Compound & Case & Functional & Remark & Result \\
\hline
cleavage of the Si–Si bond in the Si cluster model Si(SiH$_3$)F$_2$-SiH$_3$ by aqueous HF$_2$⁻ & 3 further explicit waters, etchant at 1 mol/L, associative path & LC-ωPBE-D3(BJ)/SMD//B3LYP-D4 & this method missed its lab check; in ωB97M-V/SMD it lies below a neighboring minimum, so is no barrier from that side; the vibrations don't confirm a saddle & Gibbs energy of the first transition state relative to the separated reactants (Si-F forms, 25 °C) 21.0 kJ/mol \\
aqueous Si-Ge scission with OH⁻ as the etching species (SiF$_3$-GeH$_3$ cluster for SiGe) & 3 further explicit waters, etchant at 1 mol/L, associative path & LC-ωPBE-D3(BJ)/SMD//B3LYP-D4 & this method missed its lab check; no saddle was found, so a constrained structure stands in for it & Gibbs energy of the first transition state relative to the separated reactants (Si-O forms, 25 °C) 46.3 kJ/mol; Gibbs energy of the fourth transition state relative to the separated reactants (Si-O forms, 25 °C) -1.7 kJ/mol \\
reaction in which ClO⁻ in water oxidizes the silicon–silicon bond of the Si model cluster Si(SiH$_3$)F$_2$-SiH$_3$ & 3 further explicit waters, etchant at 1 mol/L, multistep oxidation & PBE0-D3(BJ)/SMD//B3LYP-D4 & this method missed its lab check; no saddle was found, so a constrained structure stands in for it & Gibbs energy of the first transition state relative to the separated reactants (Si-O forms, 25 °C) 39.4 kJ/mol \\
aqueous reaction between H$_3$PO$_4$ and Si(OH)$_3$-CH$_2$SiH$_3$ (a cluster analogue of SiC or SiCO) that breaks the Si–C linkage & 3 further explicit waters, etchant at 1 mol/L, dissociative path & r2SCAN-D4/SMD//B3LYP-D4 & this method missed its lab check; in ωB97M-V/SMD it lies below a neighboring minimum, so is no barrier from that side & Gibbs energy of the first transition state relative to the separated reactants (H transfer, 25 °C) 125.3 kJ/mol; Gibbs energy of the second transition state relative to the separated reactants (Si-C breaks and H transfer, 25 °C) 114.8 kJ/mol; Gibbs energy of the third transition state relative to the separated reactants (H transfer, 25 °C) 98.2 kJ/mol \\